Sr2TiSiO6 (space group No. 7); the learned potential PET-MAD, at its own relaxed structure and not DFT's; volume V after geometry optimisation with a machine-learned force field: 13.40 Å³/atom; E_f (MLIP energies, MLIP-relaxed geometries): -3.268 eV per atom; MLIP energy above competing phases (MLIP-relaxed structures): 111 meV per atom